| Formula | Space group | Case | Method | Remark | Result |
|---|---|---|---|---|---|
| CdZnTeSe | Cc | (010) slab, CdTe-terminated, with ZnSe beneath | r2SCAN+rVV10 | - | tensile surface stress averaged over directions 0.4 N/m |
| scheelite-type barium molybdate | - | hole self-trapping | r2SCAN meta-GGA | - | trapping energy 0.67 eV; level above valence band 2.11 eV; distortion energy 1.44 eV |
| Ba₃Y₂WO₉ | P-3m1 | (10-11) slab, BaO-terminated, with Y beneath and, on the other side, Y-terminated, with 2 O beneath | r2SCAN meta-GGA | - | mean surface energy 1.14 J/m²; empty surface states below conduction bottom 0.42 eV; mean tensile surface stress averaged over directions 0.7 N/m |
| β-strontium orthosilicate | - | Li on the Sr site, 4e site at (0.31, 0.16, 0.08), most favorable growth conditions for the defect | r2SCAN with HSE06 band edges | further charges may be stable | formation energy with Fermi level in mid gap -0.29 eV |
| Ce₃Si₂S₈Br | C2/c | (20-1) slab, S-terminated, with S, S and S beneath | r2SCAN meta-GGA | - | moment within spheres of topmost atoms (Ce) 1.00 μB |
| MgHgSn2As4 | I-4 | - | r2SCAN+rVV10 with HSE06 band edges | - | p type limit above valence band 0.30 eV; n type limit below conduction band -0.64 eV |
| Rb₂C₆O₄Br₂·2H₂O | P2₁/c | (011) slab, H-terminated, with Rb beneath | r2SCAN+rVV10 | - | filled surface states above valence top 0.27 eV; empty surface states below conduction bottom 0.14 eV; tensile surface stress averaged over directions 0.1 N/m |
| thallium(I) nitrate-III | - | (100) slab, O-terminated, with O and NO₂ beneath, from the bulk band edges | r2SCAN meta-GGA | - | electron affinity 3.43 eV |
| AgCuI2Br6 | P-1 | - | HSE06 hybrid DFT | - | theoretical layer band gap 0.79 eV |
| Tl₄V₂O₇ (thallium pyrovanadate) | P-3m1 | (0001) slab, Tl-terminated, with 3 O beneath, from the bulk band edges | r2SCAN meta-GGA | - | electron affinity 2.60 eV |
| Hf2MoO6 | P-1 | (010) surface, ending in Hf over O | r2SCAN+U | - | moment within spheres of topmost atoms (Mo) 0.99 μB |
| Gd₂Re₃B₆ | C2/c | (001) slab, Gd-terminated, with B beneath and, on the other side, Re-terminated, with Gd beneath | r2SCAN meta-GGA | - | mean surface energy 2.71 J/m²; mean tensile surface stress averaged over directions 1.7 N/m |
| zinc-blende aluminum arsenide | F-43m | H-Be pair (Hᵢ–Be_Al) | HSE06 hybrid DFT | Be_Al–H_i(-2) is lower with its parts further apart | metastable transition level above valence band (-1/-2) 0.84 eV; metastable transition level below conduction band (-1/-2) 1.25 eV |
| ScOsGe | P-62m | (11-21) surface, ending in 2 Ge over 2 Sc | r2SCAN meta-GGA | - | work function 4.11 eV |
| α-dibismuth trimolybdenum dodecaoxide | - | Pb on the Bi site, Wyckoff 4e, x = 0.09, y = 0.13, z = 0.42 | r2SCAN with HSE06 band edges | further charges may be stable | zero phonon line (electron capture at charge 0) 2.83 eV; relaxation energy (electron capture at charge 0) 0.55 eV; mean phonon energy (electron capture at charge 0) 70 meV; lower bound on the Huang Rhys factor (electron capture at charge 0) 8.0; classical barrier to nonradiative capture (electron capture at charge 0) 2.33 eV; emission peak if radiative (electron capture at charge 0) 2.27 eV |
| PtVO₄ | I4₁md | (100) slab, O-terminated, with PtVO₂ beneath, from the bulk band edges | r2SCAN meta-GGA | - | electron affinity 5.52 eV |